Simulation summary

Task: estimate the PBE+D3(BJ) result for TiSnSe₄ [No. 156].
Answer: formation enthalpy -0.69 eV per atom

Task: estimate the GGA-PBE result for CsLaZr₂O₆ [No. 38].
Answer: formation enthalpy -3.12 eV per atom

Task: estimate the MACE-MPA-0+D3(BJ) (machine-learned potential) result for In₆P₅As [No. 8].
Answer: formation enthalpy -0.18 eV per atom

Task: estimate the GGA-PBE result for cubic hafnium oxide [No. 225] (remark: doubtful: it includes the strain energy of another functional's geometry).
Answer: formation enthalpy -3.54 eV per atom
In the lab, HfO2 (monoclinic, P21/c) shows a formation enthalpy of -1113 kJ/mol (298 K).

Q: What does DFT-LDA give for CdZnO2 [P4/mmm]?
A: The formation enthalpy is -1.33 eV per atom.

Q: What does PBEsol+D3(BJ) give for AlSbO₃ [No. 221]?
A: The formation enthalpy is -2.08 eV per atom.

Task: estimate the r²SCAN result for ordered Cd₀.₂₅Hg₀.₂₅Zn₀.₅S₀.₅Se₀.₅ [No. 156] (3 + 3 superlattice).
Answer: formation enthalpy -0.68 eV per atom

Task: estimate the PBE+D3 result for InGaAl4P2As4 [Pmm2] (1 + 1 superlattice) (remark: doubtful: it includes the strain energy of another functional's geometry).
Answer: formation enthalpy -0.45 eV per atom

Task: estimate the MACE-MPA-0 (machine-learned potential) result for ordered MnSb₀.₅As₀.₅ [No. 164] (4 + 4 superlattice).
Answer: formation enthalpy -0.15 eV per atom

Task: estimate the r²SCAN result for WVSeSTe₂ [No. 156] (1 + 1 superlattice) (remark: doubtful: it includes the strain energy of another functional's geometry).
Answer: formation enthalpy -0.48 eV per atom

Q: What does WC give for lithium tetraselenophosphate [No. 121] (remark: doubtful: it includes the strain energy of another functional's geometry)?
A: The formation enthalpy is -0.74 eV per atom.

Q: What does GGA-PBEsol give for Pb₂ZrRuO₆ [No. 160] (remark: doubtful: it includes the strain energy of another functional's geometry)?
A: The formation enthalpy is -1.78 eV per atom.

Task: estimate the RPBE result for VSnSe₂S₂ [No. 156] (2 + 2 superlattice) (remark: doubtful: it includes the strain energy of another functional's geometry).
Answer: formation enthalpy -0.37 eV per atom

Q: What does TPSS give for Sb₃AlP₄ [No. 25] (remark: doubtful: it includes the strain energy of another functional's geometry)?
A: The formation enthalpy is 0.00 eV per atom.

Q: What does GGA-PBEsol give for Fe₄MnPtPd₂ [No. 47] (1 + 1 superlattice)?
A: The formation enthalpy is 0.04 eV per atom.

Q: What does GGA-PBE give for TaTiRu2Rh2Co2 [Pmmm] (1 + 1 superlattice)?
A: The formation enthalpy is -0.33 eV per atom.

Q: What does PET-MAD-S 1.6 (machine-learned potential) give for ZnTiCSe [Pmm2]?
A: The formation enthalpy is -0.35 eV per atom.

Task: estimate the DFT-LDA result for Hf2ZrSnH8 [R-3m] (1 + 1 superlattice) (remark: doubtful: it includes the strain energy of another functional's geometry).
Answer: formation enthalpy -0.47 eV per atom

Task: estimate the r²SCAN result for zinc-blende Si₀.₅Ge₀.₅ [No. 216] (remark: doubtful: it includes the strain energy of another functional's geometry).
Answer: formation enthalpy 0.03 eV per atom

Task: estimate the DFT-LDA result for NbMoS4 [P-6m2] (remark: doubtful: it includes the strain energy of another functional's geometry).
Answer: formation enthalpy -1.16 eV per atom

Task: estimate the DFT-LDA result for Mn₃Fe₃SnGe [No. 156] (2 + 2 superlattice) (remark: doubtful: it includes the strain energy of another functional's geometry).
Answer: formation enthalpy 0.09 eV per atom

Q: What does rev-vdW-DF2 give for a sheet of WSe2?
A: The formation enthalpy is -0.48 eV per atom.

Task: estimate the vdW-DF-cx result for a freestanding sheet of TiSSe.
Answer: formation enthalpy -1.24 eV per atom

Task: estimate the SevenNet-0 (machine-learned potential) result for Fe₂CoPt₃Ni₂ [No. 25].
Answer: formation enthalpy -0.09 eV per atom

Task: estimate the MACE-MPA-0 (machine-learned potential) result for ordered LiAlPI₀.₅Br₀.₅ [No. 156] (2 + 2 superlattice).
Answer: formation enthalpy -0.26 eV per atom

Task: estimate the GGA-PBE result for NbW₂CrP₂ [No. 99].
Answer: formation enthalpy -0.27 eV per atom

Task: estimate the GGA-PBE result for SrLaGe4 [P6/mmm] (1 + 1 superlattice) (remark: doubtful: it includes the strain energy of another functional's geometry).
Answer: formation enthalpy -0.52 eV per atom

Q: What does MACE-MPA-0 (machine-learned potential) give for a freestanding sheet of GeBiSbTe₄ (remark: doubtful: it includes the strain energy of another functional's geometry)?
A: The formation enthalpy is -0.17 eV per atom.

Q: What does MACE-MPA-0 (machine-learned potential) give for antiperovskite CdCNi₃?
A: The formation enthalpy is 0.03 eV per atom.

Q: What does PBE+D3(BJ) give for TaWSe₂S₂ [No. 156] (4 + 4 superlattice)?
A: The formation enthalpy is -0.86 eV per atom.

Task: estimate the GGA-PBE result for Li₄Hf₂TaV [No. 25] (1 + 1 superlattice) (remark: doubtful: it includes the strain energy of another functional's geometry).
Answer: formation enthalpy 0.40 eV per atom

Task: estimate the PBE+D3(BJ) result for a freestanding sheet of ScSbTe₃.
Answer: formation enthalpy -0.56 eV per atom